Simulation summary

HSE03 run on YIrGa(001) surface [Pnma], 3.8 Å film finished: work function φ = 2.71 eV